Calculated properties

Calculations on ZnHgSTe (No. 160) with PET-OMat-S (machine-learned potential) yield an atomic volume of 28 Å³/atom.
Calculations on the (010) surface of TaVO5 (P21/m) (9.3 Å film) with PBEsol+U yield a CBM depth below vacuum of 4.8 eV.
With LDA, we obtain for an ultrathin sheet of Cr4S3OBr4 a largest atomic spin magnetic moment of 2.864 μB and a ΔE_mix vs. isostructural 2D CrSBr and 2D CrOBr of 73.34 meV per atom.
With r²SCAN+rVV10, we obtain for HfGe (No. 164) a near-Fermi-level density of states (DOS, window half-width ≈ 0.4 eV) of 0.572 states/eV per atom.
Calculations on Sn substituting for In in InGaAl3As5 (R3m) (1 in 4) with PBE yield a lattice parameter a of 4.124 Å, a lattice parameter c of 50.65 Å, an average nearest-neighbor distance at the 4-coordinate dopant site of 2.661 Å and a volume change per atom of 0.728 %.
With PBE, we obtain for CsRbPtI6 (No. 216) a ΔH_mix relative to Cs2PtI6 (Fm-3m) and Rb2PtI6 (Fm-3m) of 1.089 meV per atom.
Calculations on Si at the As position (Si_As) in In3N2As (No. 186) (25% Si substitution) with PBE+D3(BJ) (remark: doubtful) yield a cell spin magnetic moment of 0.010 μB and a largest atomic spin magnetic moment of 0.003 μB.
With PBEsol, we obtain for the (100) surface of SnCuO2 (P4/nmm) (5.7 Å film) a near-Fermi-level density of states (DOS, window half-width ≈ 0.2 eV) of 0.402 states/eV per atom.
Calculations on the (001) surface of columbite-type SnO2 (film thickness 10.5 Å) with LAK yield a CBM depth below vacuum of 6.4 eV. When SnO2 (P42/mnm) is measured, the electron affinity is 4.3 eV.
Calculations on spinel CuCo2S4 with PBE yield an E_form of -0.4 eV atom⁻¹.
With PET-OMat-S (machine-learned potential), we obtain for the (110) surface of Fe (No. 225) (film thickness 6.0 Å) a specific surface energy of 2.7 J/m2. Measurements on Fe (phase not stated) find a mean surface energy of 1.95 J/m² (crystal-vapour).
Calculations on a neutral missing Au atom (V_Au) in PtAuIn4 (No. 166) (24-atom supercell, referenced to the pure elements) with PET-OMat-S (machine-learned potential) yield an E_form of 1.4 eV.
Calculations on HfZrN2 (P-6m2) with rSCAN yield a near-Fermi-level density of states (DOS, window half-width ≈ 0.4 eV) of 0.259 states/eV per atom.
Calculations on Cl at the Se position (Cl_Se) (6-fold site) in AgCrSe2 (No. 160) (1 out of 14) with PBE yield a cell spin magnetic moment of 22 μB and a largest atomic spin magnetic moment of 3.092 μB.
With PET-OMAD-S (machine-learned potential), we obtain for Pb2SeS (P4/mmm) a highest Gamma-point phonon wavenumber of the calculated cell of 92.47 1/cm and a ΔH_mix relative to PbS (Fm-3m) and PbSe (Fm-3m) of 11.04 meV per atom.
Calculations on the (10-10) surface of CdMnTe2 (No. 164) (film thickness 3.7 Å) with PBE (remark: not the ground state) yield an average distance from each atom to its closest neighbor of 2.867 Å, a slab thickness between the outermost nuclei of 2.047 Å and a minimum atomic pair distance r_min of 2.812 Å.